{"compound": "Cd2Hg2SeSTe2", "space_group": "Pmm2", "system": "1 + 1 superlattice", "method": "DFT (PBEsol)", "mean distance from Se to its 4 nearest neighbours [Å]": 2.677}
{"compound": "Zn4TeSeS2", "space_group": "Pm", "system": "2 + 2 superlattice", "method": "r2SCAN meta-GGA", "mean distance from Se to its 4 nearest neighbours [Å]": 2.452, "mean distance from Te to its 4 nearest neighbours [Å]": 2.585}
{"compound": "Cd2Hg2Zn2Se3S3", "space_group": "Pc", "system": "2 + 2 superlattice", "method": "DFT (PBEsol)", "mean distance from Se to its 4 nearest neighbours [Å]": 2.576, "mean distance from S to its 4 nearest neighbours [Å]": 2.478}
{"compound": "orthorhombic Sc₂ZrAs₂SeS", "space_group": "Pmmm", "system": "1 + 1 superlattice", "method": "DFT (PBEsol)", "mean distance from Se to its 4 nearest neighbours [Å]": 2.665}